r2SCAN predicts that the H interstitial (H_i) in Ni2PtGa3 (No. 65) has a change in total cell magnetisation on addition of one hydrogen atom of 0.00 μB. r2SCAN predicts that the H interstitial (H_i) in CrB (No. 62) has a change in total cell magnetisation on addition of one hydrogen atom of 0.28 μB. r2SCAN gives the H interstitial (H_i) in Fe3Sn (No. 166) a change in total cell magnetisation on addition of one hydrogen atom of -0.14 μB and a total moment difference M_tot(host) − M_tot(host + one H atom) of 0.14 μB. r2SCAN predicts that the H interstitial (H_i) in Y5Ni2Sn (No. 140) has a change in total cell magnetisation on addition of one hydrogen atom of -0.49 μB. BEEF-vdW predicts that the H interstitial (H_i) in Ca6Mg23 (No. 225) has a change in total cell magnetisation on addition of one hydrogen atom of 0.00 μB. r2SCAN gives the H interstitial (H_i) in Ti2GaGe3 (No. 51) a change in total cell magnetisation on addition of one hydrogen atom of 0.00 μB. r2SCAN gives the H interstitial (H_i) in Y2PdZn16 (No. 160) a change in total cell magnetisation on addition of one hydrogen atom of 0.00 μB. r2SCAN gives the H interstitial (H_i) in CaNi4As2 (No. 136) a change in total cell magnetisation on addition of one hydrogen atom of 0.00 μB. r2SCAN gives the H interstitial (H_i) in CaY4Bi4Te (No. 139) a change in total cell magnetisation on addition of one hydrogen atom of 0.00 μB.